Computed values

At the HSE06 on r2SCAN+rVV10 geometries level, polar orthorhombic (Pca21) HfO$_{2}$ with N on 1.56% of the anion sites and F on 1.56% of the anion sites (stress-free, Hf32O62NF cell) (remark: not checked against measurements) shows a theoretical band-gap energy (counting any defect levels) of 5.67 eV.

According to HSE06 on r2SCAN+rVV10 geometries, polar orthorhombic (Pca21) ZrO$_{2}$ with Al on 6.25% of the cation sites and Ta on 6.25% of the cation sites (clamped to the polar phase's (001) plane at 0% biaxial strain, in its own lowest orientation, one quasi-random Zr28Al2Ta2O64 cell) (remark: not checked against measurements) has a theoretical band-gap energy (counting any defect levels) of 5.28 eV.

According to r²SCAN, antipolar Pbca-Hf$_{0.5}$Zr$_{0.5}$O$_{2}$ with 6.25% of the host cations replaced by holmium and 1.56% of the oxygen sites left vacant to compensate (stress-free, one quasi-random Hf15Zr15Ho2O63 cell) (remark: not checked against measurements; 4f levels left out) has a theoretical band-gap energy (counting any defect levels) of 4.00 eV.

At the DFT-LDA level, a parallel bilayer of MgCl2 on PtSe2 in AbC BcA stacking (sites lettered from the bottom, anions in capitals, strained to a common lattice) (remark: not checked against measurements) shows a theoretical band-gap energy of 1.34 eV.

At the HSE06 on r2SCAN+rVV10 geometries level, a bilayer of α-In2Se3-type Al2Te3 (fourfold side up) on α-In2Se3-type Al2Te3 (fourfold side down) in AbBcA CaBbC stacking (sites lettered from the bottom, anions in capitals) (remark: not checked against measurements) shows a theoretical band-gap energy of 1.29 eV.

According to HSE06 on r2SCAN+rVV10 geometries, ZrO$_{2}$ in the monoclinic P21/c phase, Sc substituting on 3.12% of cation sites and Cl on 1.56% of anion sites (stress-free, one quasi-random Zr31ScO63Cl cell) (remark: not checked against measurements) has a theoretical band-gap energy (counting any defect levels) of 5.31 eV.

According to r²SCAN, zinc-blende-type ZnO alloyed with Li and B at cation fractions of 8.33% and 8.33%, respectively (stress-free, one quasi-random Zn40Li4B4O48 cell) (remark: the same calculation in HSE06 missed its lab check) has a theoretical band-gap energy (counting any defect levels) of 1.56 eV.

At the HSE level, Si-substituted wurtzite Zn$_{0.67}$Mg$_{0.33}$O (cation-site fraction 4.17%) with compensating cation vacancies (cation-site fraction 4.17%) (stress-free, one quasi-random Zn28Mg16Si2O48 cell) (remark: this method missed its lab check) shows a theoretical band-gap energy (counting any defect levels) of 2.91 eV.

According to HSE06 on r2SCAN+rVV10 geometries, a parallel bilayer of H-WTe2 in AbA BcB stacking (sites lettered from the bottom, anions in capitals) (remark: not checked against measurements) has a theoretical band-gap energy of 1.42 eV.

At the HSE06 on r2SCAN+rVV10 geometries level, a superlattice of alternating (001) layers of perovskite BaTiO$_{3}$ and CaTiO$_{3}$ (1 and 1 cation planes in turn, stress-free, space group Pmm2) (remark: not checked against measurements) shows a theoretical band-gap energy of 3.53 eV.

At the rev-vdW-DF2 with spin-orbit coupling level, a bilayer of ZrSSe (S-Zr-Se from the bottom) on SnSe2 in AbC BcA stacking (sites lettered from the bottom, anions in capitals, strained to a common lattice) (remark: not checked against measurements) shows a theoretical band-gap energy of 0.39 eV.

At the GGA-PBEsol level, antipolar orthorhombic Pbca Hf$_{0.5}$Zr$_{0.5}$O$_{2}$ with an uncompensated oxygen-vacancy concentration of 1.56% of O sites (clamped to the polar phase's (111) plane at +2% biaxial strain, in its own lowest orientation, one quasi-random Hf16Zr16O63 cell) (remark: not checked against measurements) shows a theoretical band-gap energy (counting any defect levels) of 1.43 eV.